Simulation summary

With r2SCAN0, we obtain for Ca<sub>2</sub>CdC<sub>3</sub>N<sub>6</sub> [C2/m] (remark: doubtful: it includes the strain energy of another functional's geometry) a mixing energy relative to CaCN<sub>2</sub> and CdCN<sub>2</sub> in the R-3m structure of 1.204 meV per atom.